Simulation summary

At the optB88-vdW level, trigonal VSnTe4 (P3m1, no. 156) (spins ferromagnetic) (remark: doubtful: it includes the strain energy of another functional's geometry) shows a ΔHf of -0.13 eV/atom. At the PBE level, monoclinic CsRbTiBr3I3 (C2, no. 5) shows a hole effective mass (harmonic mean over directions) of 0.789 m_0. According to revTPSS, cubic Pb2CaMoO6 (Fm-3m, no. 225) has a volume per atom of 14.3 Å³/atom. At the PBE level, rhombohedral IrAl (R-3m, no. 166) shows a calculated energy band gap of 0.00 eV. At the GW (G0W0 from LDA) level, rock salt calcium monosulfide (Fm-3m, no. 225) (+2% uniaxial strain along [001], other dimensions held) shows a calculated energy band gap of 4.31 eV. As measured, unstrained CaS (Fm-3m) has a band gap of 4.4 eV (indirect). According to r2SCAN, monoclinic Pd3Ni (C2/c, no. 15) has a net magnetic moment μ of 0.50 μB/atom. According to PBE+D3(BJ), trigonal HfSnS2Te2 (P3m1, no. 156) (+1% biaxial strain in the (0001) plane, other dimensions held) has a DOS within ~0.2 eV of EF of 0.263 states/eV per atom, an E_strain of 1.535 meV per atom and a half-trace of the in-plane stress tensor (compression negative) of 1.064 GPa. At the LAK level, orthorhombic NbTiSi2 (Cmmm, no. 65) (remark: doubtful) shows a ⟨vF⟩ of 4.645 10⁵ m/s. At the PBEsol level, In6P3As2Sb (P-4m2) shows a lattice constant a of 4.284 Å, a lattice parameter c of 18.16 Å, a mass density of 5.249 g/cm³, an avg. NN distance rNN of 2.599 Å, a minimum first-shell distance around Sb of 2.765 Å and a longest center-to-vertex distance in the Sb coordination polyhedron of 2.765 Å. According to r2SCAN, monoclinic Sn2GeP4 (P2_1/m, no. 11) (remark: doubtful) has a ΔHf of 0.25 eV/atom. At the PW91 level, trigonal ScGaP2 (P3m1, no. 156) shows a ΔHf of -0.69 eV/atom. At the PW91 level, trigonal Pb3CGe2 (P3m1, no. 156) shows a DOS within ~0.2 eV of EF of 0.278 states/eV per atom.